{"formula": "hexagonal MgMoN2", "sg": "P6_3/mmc", "case": "Sn dopant on a Mg site, 1 out of 8", "xc": "GGA-PBEsol", "substitution energy [eV]": 5.53}
{"formula": "YPt6Ga", "sg": "P4/mmm", "case": "Sn substituting for Ga, 1 in 4", "xc": "PET-OMAD-S (machine-learned potential)", "substitution energy [eV]": 0.16}